Simulation summary

r2SCAN meta-GGA predicts that the (100) surface of Hf3V2Ga6 in Pmmn has a surface energy per unit area of 1.88 J m⁻².
r2SCAN meta-GGA predicts that Sm3FeAlS7 in P63 has a heat of formation of -1.87 eV per atom.
HSE06 hybrid DFT gives Ga2O6Sr3 in C2/c a calculated Eg^dir of 3.96 eV.
r2SCAN meta-GGA gives PbVO3 in P4mm a calculated density of 7.44 g/cm3, an energy above the lowest-energy combination of other phases of 25 meV per atom and a crystal binding energy relative to isolated atoms of 5.33 eV per atom.
r2SCAN+U gives Ca4MnO5 in C2/m a rigidity modulus of 76 GPa and a Young's modulus of 190 GPa.
a photovoltaic cell's simulation (drift-diffusion, with HSE06's gap and AMSET on r2SCAN's bands) predicts that BaLu2O4 in Pnma has a PCE under a 638 nm laser of 0.00 %.
HSE06 hybrid DFT predicts that Ca3F24MnZr4 in Pm-3m has a calculated band gap of 6.27 eV.
r2SCAN+U+rVV10 predicts that As2Cu2O10Zn3 in P-1 has a calculated Eg^dir of 2.20 eV.
r2SCAN+rVV10 gives a (11-22)-oriented Mn3N surface in P6322 a surface energy per unit area of 1.88 J m⁻².
r2SCAN meta-GGA gives Ca2O6RuSc in P21/c a maximum local magnetic moment of 1.57 Bohr magnetons, a volume magnetization μ0M of 0.00 T and an energy gain of the FM state over the most stable alternative spin configuration of -40 meV per magnetic atom.
r2SCAN meta-GGA predicts that a (13-1)-oriented CuGe2P3 surface in Cc (remark: may be polar) has a surface energy per unit area of 0.92 J m⁻².
r2SCAN meta-GGA gives CrRh4 in I4/m a maximum local magnetic moment of 2.74 Bohr magnetons, a volume magnetization μ0M of 0.30 T, a modulus of the electron spin polarization P(EF) of 32 % and an energy gain of the FM state over the most stable alternative spin configuration of 7.4 meV per magnetic atom.
r2SCAN meta-GGA predicts that a (100)-oriented B6Fe20Mg3 surface in Fm-3m has a surface energy per unit area of 2.42 J m⁻².
AFQMC on cohesion (with the RPA's size correction) predicts that Al3NO3 in R-3m has an AFQMC cohesive energy of 6.23 eV per atom and a correlation share of E_coh of 31 %.
GLLB-SC predicts that Cs4Se9Sn3Sr in R3 has a calculated GLLB-SC direct–fundamental gap difference of 0.00 eV.
HSE06 hybrid DFT gives Cs2S3 in Cmc21 a calculated Eg^dir of 2.48 eV.